Simulation summary

compound & system & theory & remark & result \\
\hline
a C dangling bond (backed by three C, a C on a Si site of the top layer) near the interface of SiO2 on the polar faces of 4H-SiC (model 4) & 1.1 Å into the 4H-SiC from interface 1, the Si face, (0001), of 4H-SiC against SiO2 & HSE & one site in one model; this method failed its lab check & U_eff (q = 0) 1.88 eV \\
interstitial O in amorphous InGaZnO4 & at a site where it rests at charge 0 as a peroxide ion, with O bonded to Zn at 1.97 Å, Zn at 2.02 Å, In at 2.52 Å, and O bonded to Ga at 1.92 Å, In at 2.23 Å & HSE06 (relaxed in HSE06) & a learned potential made the glass; not checked against measurements, and a related check on crystals missed; one site in one model; a lower form of another sort isn't counted & effective electron–electron correlation energy U -0.99 eV \\
interstitial O in amorphous In-Ga-Zn oxide (In:Ga:Zn = 2:1:2) & at a site where it rests at charge 0 as a peroxide ion, with O bonded to Zn at 1.94 Å, Zn at 1.95 Å, and O bonded to Ga at 1.90 Å, Zn at 2.10 Å & HSE06 (relaxed in HSE06) & a learned potential made the glass; not checked against measurements, and a related check on crystals missed; one site in one model & effective electron–electron correlation energy U -1.15 eV \\
silicon monovacancy near the interface of Si4O5N2 with the (001) face of silicon & Δz = 8.9 Å into Si from interface 2, site with coordination 4 (all Si) & HISS & one site in one model; a nearby site is lower; a lower state of another sort isn't counted; a broken-symmetry spin state; the same calculation in HSE06 missed its lab check & U_eff (q = +1) 0.17 eV; U_eff (q = 0) 0.86 eV \\
N_O defect in a-In-Ga-Zn-O with a cation ratio of In:Ga:Zn = 1:1:2 & 3-fold O site, pre-defect distances 1.80/1.88 Å to Ga and 1.96 Å to Zn & HSE06 (relaxed in HSE06) & a learned potential made the glass; not checked against measurements, and a related check on crystals missed; one site in one model & effective electron–electron correlation energy U 0.51 eV \\
N_O defect in a-In-Ga-O (In/Ga = 1/1) & oxygen site, original nearest neighbors: Ga 2.02 Å, In 2.09 Å, In 2.17 Å, In 2.33 Å & HSE & a learned potential made the glass; not checked against measurements, and a related check on crystals missed; a single hole may be bound too weakly; one site in one model & effective electron–electron correlation energy U -0.54 eV \\
V_O near the a-SiO2/a-InGaZnO4 interface & interface 2, depth 1.5 Å into a-SiO2, 2 silicon neighbors & HISS & one site in one model; includes a wider rearrangement of the stack; the carrier is trapped on other atoms nearby; a lower state of another sort isn't counted; not converged with the cell's size; the same calculation in HSE06 missed its lab check & U_eff (q = +1) -1.85 eV \\
unsaturated bond on a Ge atom bonded to three other Ge atoms, close to the interface of HfO2 on Ge(001) & interface 1 (HfO2 on the upper Ge(001) face), 0.4 Å into the Ge & HSE & one site in one model; a nearby site is lower; a lower state of another sort isn't counted; this method failed its lab check on Si and SiC & U_eff (q = 0) 0.34 eV \\
single O2 molecule in an interstitial position in amorphous 5:1 In-Zn oxide & site: beside a void, form at q = 0: triplet O2, metal bonds: none on the first O, In at 2.46 Å on the second O & HISS & a learned potential made the glass; not checked against measurements, and a related check on crystals missed; one site in one model & effective electron–electron correlation energy U 0.77 eV \\
N_O defect in a-In-Ga-Zn-O with a cation ratio of In:Ga:Zn = 4:1:1 & at an O site with original In–O bond lengths of 2.07, 2.10 and 2.23 Å & HSE06 (relaxed in HSE06) & a learned potential made the glass; not checked against measurements, and a related check on crystals missed; one site in one model & effective electron–electron correlation energy U -0.52 eV \\
SiO2 on Si(001) under 1.5% biaxial compression & Si dangling bond (backed by three Si, a model of the Pb1 centre) near the interface, 1.0 Å into the Si from interface 1 & TASK & one site in one model; the same calculation in HSE06 failed its lab check & U_eff (q = 0) 1.03 eV \\
N_O defect in a-In-Zn-O (In/Zn = 1/3) & site: O, original first shell: 3 Zn at 1.97/1.99/2.06 Å + 1 In at 2.22 Å & HISS & a learned potential made the glass; not checked against measurements, and a related check on crystals missed; a single hole may be bound too weakly; one site in one model & effective electron–electron correlation energy U -0.19 eV \\